1. NiAgCu2 in No. 11, (010) surface, film 4.0 angstroms in thickness: MACE-MPA-0 (machine-learned potential) specific surface energy 1.28 J m-2
2. Ir3Rh in C2/m, (010) surface, 6.8 Å film: DFT-LDA (remark: doubtful: it includes the strain energy of another functional's geometry) specific surface energy 3.85 J m-2
3. RhCo in No. 187, (11-20) surface, film 8.0 angstroms in thickness: revPBE (remark: doubtful: it includes the strain energy of another functional's geometry) specific surface energy 2.34 J m-2
4. orthorhombic iron tetraboride, (001) surface, film 9.0 angstroms in thickness: DFT-LDA (remark: doubtful: it includes the strain energy of another functional's geometry) specific surface energy 2.77 J m-2
5. monoclinic dicopper tin trisulfide, (010) surface, film 5.7 angstroms in thickness: PBE+D3 (remark: doubtful: it includes the strain energy of another functional's geometry) specific surface energy 0.69 J m-2
6. LaIrGe3 in No. 107, (100) surface, film 6.7 angstroms in thickness: revPBE (remark: doubtful: it includes the strain energy of another functional's geometry) specific surface energy 0.89 J m-2
7. CSi2 in No. 12, (010) surface, film 4.8 angstroms in thickness: Tersoff (force field) specific surface energy 1.62 J m-2
8. NbSiC2 in No. 186, (10-10) surface, film 8.2 angstroms in thickness: DFT (PBE) (remark: doubtful: it includes the strain energy of another functional's geometry) specific surface energy 1.56 J m-2
9. WRuO4 in No. 65, (100) surface, film 3.4 angstroms in thickness: DFT (PBE) specific surface energy 1.93 J m-2
10. IrAuIn4 in No. 166, (11-20) surface, film 4.6 angstroms in thickness: DFT (PBE) specific surface energy 0.70 J m-2
11. MnP-type PdGe in Pnma, (010) surface, 7.2 Å film: DFT (PBEsol) (remark: doubtful: it includes the strain energy of another functional's geometry) specific surface energy 1.29 J m-2
12. β-Ge3N4 in P63/m, (0001) surface, 4.6 Å film: DFT-LDA (remark: doubtful: it includes the strain energy of another functional's geometry) specific surface energy 2.41 J m-2